Calculated properties

SCAN run on Sc3AlN4 [R-3m] finished: theoretical bandgap = 0.6 eV
DFT (PBE) run on Li [Im-3m], (110) surface, 12.1 Å film finished: work function Φ = 3.2 eV; vs measured: Li (bcc, Im-3m): work function = 2.9 eV (polycrystal, field emission)
DFT (PBEsol) run on Al2CO [R3m] finished: incompressibility = 149 GPa
r2SCAN meta-GGA run on CuGaS2 [R-3m], neutral interstitial O, 28-site supercell finished: displacement d_max of the most displaced host atom = 0.776 angstrom
revTPSS run on YIn3O6 [Pm] finished: theoretical bandgap = 1.5 eV
PBE+D3(BJ) run on RuOCl2 [Immm], nanosheet, 2-layer finished: work function Φ = 5.7 eV
PBEsol+D3(BJ) run on Sn2S3Te [Ima2], S-site Cl (site 1 of 2), 1 out of 12 (remark: doubtful: it includes the strain energy of another functional's geometry) finished: energy of substitution = -0.6 eV
PET-OMat-S+D3(BJ) (machine-learned potential) run on InGa4As2P3 [P1] finished: shear modulus (VRH average) = 40.01 GPa, modulus of elasticity (Hill average) = 101.1 GPa, largest normal-mode wavenumber at the simulation cell's Brillouin-zone center = 366.8 cm^-1, enthalpy of mixing ΔH_mix from the I-4 end members InGa4As5 and InGa4P5 = 2.920 meV per atom, Poisson's ratio from the Hill-averaged bulk and shear moduli = 0.264, Vickers hardness predicted by an empirical model = 6.041 GPa
DFT (PBEsol) run on Sr3SnHf2O9 [Cmmm] finished: volume per atom = 14 A^3/atom
DFT (PBEsol) run on rock-salt BaSe [Fm-3m] finished: formation energy from the elements = -2.0 eV atom⁻¹; vs measured: formation enthalpy = -89 kcal/mol (298.15 K)
r²SCAN+rVV10 run on SnGe3SSe3 [Pm], neutral Ge vacancy (next to 1 S and 2 Se), 32-site supercell finished: mean radial shift ⟨Δr⟩ of the defect's first neighbours (negative if inward) = -0.035 angstrom, displacement d_max of the most displaced host atom = 0.209 angstrom
WC run on HfSnSe4 [P-3m1], Se-site Cl (next to 3 Hf), 1 out of 16 (remark: doubtful: it includes the strain energy of another functional's geometry) finished: energy of substitution = -0.7 eV
DFT (PBEsol) run on FeAsS [P21/c], (001) surface, 10.7 Å film (remark: doubtful: it includes the strain energy of another functional's geometry) finished: surface energy = 1.3 J/m2
DFT (PBEsol) run on zinc-blende AlAs [F-43m], Cd substituting for Al, 1 in 16 finished: a-axis lattice constant = 5.704 angstrom, ⟨d⟩ from the doped site to its 4 NNs = 2.586 angstrom, change in average atomic volume = 1.031 %
DFT (PBE) run on In3Al2As3Sb2 [Cm], neutral In vacancy (next to 3 As and 1 Sb), 30-atom cell finished: mean radial shift ⟨Δr⟩ of the defect's first neighbours (negative if inward) = -0.326 angstrom, displacement d_max of the most displaced host atom = 0.515 angstrom
DFT (PBEsol) run on Ti2TaAl3(110) surface [Pmmm], thickness t = 4.6 Å finished: average DOS within approximately ±0.2 eV of the Fermi level = 1.397 states/eV per atom
DFT (PBE) run on GaNbC2 [P63mc], neutral C vacancy (next to 1 Ga and 3 Nb), 32-atom cell, from the pure elements finished: E_form = 1.4 eV
DFT (PBEsol) run on Ga2AlP3 [Cm], P-site Te (next to 1 Al and 3 Ga), 1 out of 15 (remark: doubtful: it includes the strain energy of another functional's geometry) finished: energy of substitution = 1.4 eV
r2SCAN meta-GGA run on Na3As-type Li3P(11-20) surface, thickness t = 6.3 Å finished: theoretical Eg (direct) = 1.319 eV
DFT (PBE) run on SrLa2In [Fm-3m] finished: average DOS within approximately ±0.4 eV of the Fermi level = 1.121 states/eV per atom, stiffness matrix element C11 = 28.71 GPa, stiffness matrix element C12 = 32.54 GPa, stiffness matrix element C44 = 26.25 GPa
DFT (PBEsol) run on HfZrNbTe6, Te-site Br (next to 1 Hf and 2 Zr) in a sheet, 1 out of 18 (remark: doubtful) finished: energy of substitution = -0.9 eV
HSEsol run on WMoS4, sheet (remark: doubtful: the step to a band edge, which was taken from another method's bands, may not hold here) finished: EA = 5.9 eV
RPBE run on Mo3Re [Pm-3n] finished: theoretical bandgap = 0.0 eV; vs measured: band gap = 0 eV (A15, a metal, no gap)
DFT (PBEsol) run on HfTiN2 [P4/mmm] (remark: doubtful) finished: enthalpy of mixing ΔH_mix from the Fm-3m end members HfN and TiN = 38.97 meV per atom
DFT-LDA run on Bi6TeSe5 [P3m1], neutral Se vacancy (site 2 of 5), 36-atom cell, from the pure elements (remark: doubtful: it includes the strain energy of another functional's geometry) finished: E_form = 2.0 eV
r2SCAN meta-GGA run on YScInN3 [I4mm] finished: a-axis lattice constant = 3.329 angstrom, unit-cell parameter c = 14.05 angstrom, theoretical density = 6.199 g/cm³, average nearest-neighbour interatomic distance = 2.268 angstrom, min. internuclear distance = 2.248 angstrom
DFT (PBE) run on TaNbSe8 [P422] finished: theoretical bandgap = 0.0 eV
DFT (PBEsol) run on Pt2GeSi(100) surface [Pmn2_1], thickness t = 5.4 Å finished: average nearest-neighbour interatomic distance = 2.404 angstrom, slab thickness between the outermost nuclei = 3.793 angstrom, min. internuclear distance = 2.363 angstrom
DFT (PBE) run on PtTe(10-11) surface [R-3m], thickness t = 6.8 Å (remark: doubtful: it includes the strain energy of another functional's geometry) finished: surface energy = 0.5 J/m2
PET-OMAD-S (machine-learned potential) run on WMoGe2Si2 [Cmmm] finished: shear modulus (VRH average) = 147.9 GPa, modulus of elasticity (Hill average) = 354.1 GPa
DFT-LDA run on PbBrI [P3m1], sheet, 2 layers finished: cleaving energy = 0.1 J/m2
HSE06@PBE run on CsRbSb4S8 [P1] finished: theoretical bandgap = 2.2 eV